First-principles data

With r²SCAN+SOC, we obtain for a neutral Au vacancy (next to 3 Ba and 6 Mg) in Ba3Mg4Au4 (Immm) (33-atom cell, from the pure elements) (remark: doubtful: it includes the strain energy of another functional's geometry) a formation enthalpy of 2.2 eV. Calculations on LaYNiCu (F-43m) with OFR2 yield a DOS near E<sub>F</sub> (about ±0.2 eV) of 0.764 states/eV per atom and a mean carrier speed at the Fermi energy of 4.031 10⁵ m/s. With mBEEF, we obtain for Mg substituting for In in Zr2AgIn (I4/mmm) (1 in 8) (remark: doubtful: it includes the strain energy of another functional's geometry) an energy of substitution of 1.0 eV. With DFT-r2SCAN, we obtain for the (001) surface of Ti2Ta2Zn (Fmmm) (11.0 Å film) an E<sub>vac</sub> − E<sub>F</sub> of 5.0 eV. With DFT-PBEsol, we obtain for the (010) surface of CdHgS2 (Pmc21) (21.5 Å film) an electron affinity of 5.2 eV. Calculations on a neutral vacancy on the Ta sublattice (VTa) (4-fold site) in Ta<sub>5</sub>GaSi<sub>2</sub> (I4/mcm, tetragonal) (32-atom cell) with DFT (LDA) yield a DOS near E<sub>F</sub> (about ±0.4 eV) of 0.427 states/eV per atom. With DFT-PBEsol, we obtain for ScTiGe<sub>4</sub> (Amm2, orthorhombic) an E<sub>form</sub> of -0.6 eV per atom. Calculations on the (100) BaCuSi surface (P4/nmm, tetragonal) (10.4 Å film) with HSE12+SOC yield a theoretical bandgap of 0.0 eV. With DFT-r2SCAN, we obtain for AgAuCu<sub>2</sub>F<sub>12</sub> (C2, monoclinic) (remark: doubtful: two programs disagree under PBEsol) an average distance from Ag to its 6 nearest neighbors of 2.070 Å. Calculations on La<sub>3</sub>Y<sub>2</sub>Se<sub>6</sub> (C2/m, monoclinic) with rVV10 (remark: doubtful: it relaxed to a cell whose proportions differ from the given one's by over 8%) yield a DOS near E<sub>F</sub> (about ±0.4 eV) of 0.379 states/eV per atom. With DFT-r2SCAN, we obtain for InGa<sub>2</sub>P<sub>3</sub> (C2/m, monoclinic) a volume of 22 A^3/atom. Calculations on Si substituting for Ga in Au5Ga2Ge2 (C2/m) (1 in 6) with HISS yield a DOS near E<sub>F</sub> (about ±0.4 eV) of 0.303 states/eV per atom. With DFT-HSE06, we obtain for BaCu2SnSe4 (Ama2) a theoretical largest eigenvalue gap in the neighborhood of the Fermi level of 1.688 eV and a theoretical HOMO-LUMO gap of 1.688 eV. In experiments on it, the band gap is 1.72 eV (orthorhombic). With DFT-PBEsol, we obtain for Mn<sub>2</sub>Te<sub>3</sub> (P6<sub>3</sub>/mcm, hexagonal) a total magnetic moment per atom of 1.2 μB per atom. Calculations on a neutral Zr vacancy (14-fold site) in Zr5AgIn3 (P63/mcm) (36-atom cell) with DFT-HSE06 yield a DOS near E<sub>F</sub> (about ±0.4 eV) of 0.620 states/eV per atom. Calculations on NiRhF<sub>6</sub> (R-3, rhombohedral) with DFT-r2SCAN yield a volume of 12 A^3/atom. Calculations on a neutral Ga-on-Si antisite in Sc5Ga2Si (Fmmm) (32-atom cell) with DFT-PBEsol (remark: doubtful: it relaxed to a cell whose proportions differ from the given one's by over 8%) yield a DOS near E<sub>F</sub> (about ±0.4 eV) of 1.116 states/eV per atom. With DFT-r2SCAN, we obtain for the (100) Ca<sub>2</sub>Pd<sub>3</sub> surface (P4/mbm, tetragonal) (3.5 Å film) a surface energy σ of 1.0 J/m². With DFT-HSE06, we obtain for the (100) RbKMgH<sub>4</sub> surface (I4mm, tetragonal) (8.1 Å film) an electron affinity of 0.7 eV. Calculations on ordered Hg<sub>0.5</sub>Zn<sub>0.5</sub>S (Pmc2<sub>1</sub>, orthorhombic) with DFT-HSE06 yield a conduction-band effective mass of 0.14 m0. With DFT-HSE06, we obtain for H<sub>2</sub>Cd<sub>2</sub>SO<sub>6</sub> (C2/c, monoclinic) a theoretical largest eigenvalue gap in the neighborhood of the Fermi level of 4.548 eV and a theoretical HOMO-LUMO gap of 4.548 eV. Calculations on the (110) surface of Ba5AuAg4 (P4/mmm) (11.3 Å film) with HISS (remark: doubtful: it includes the strain energy of another functional's geometry) yield a surface energy σ of 0.4 J/m². Calculations on Y at the Hf position (YHf) (next to 3 S and 3 Se) in ordered HfSSe<sub>0.25</sub>Te<sub>0.75</sub> (P3m1, trigonal) (1 in 12) with MS1 (remark: doubtful: it includes the strain energy of another functional's geometry) yield an energy of substitution of -0.5 eV. Calculations on a neutral vacancy on the In sublattice (VIn) (site 2 of 2) in Ag<sub>15</sub>In<sub>4</sub>Sn (P4/mmm, tetragonal) (40-atom cell) with BEEF-vdW yield a DOS near E<sub>F</sub> (about ±0.4 eV) of 0.307 states/eV per atom.